isolated neutral Os–Tl diatomic system, lowest electronic state found, relative to the separate atoms; scalar-relativistic Hartree-Fock (remark: not checked against measurements); E<sub>int</sub> at R = 0.45 Å: 8075.3 eV; E<sub>int</sub> at R = 0.5 Å: 5595.8 eV; E<sub>int</sub> at R = 0.6 Å: 2895.8 eV; E<sub>int</sub> at R = 0.7 Å: 1617.7 eV; E<sub>int</sub> at R = 0.8 Å: 944.3 eV; E<sub>int</sub> at R = 0.9 Å: 570.3 eV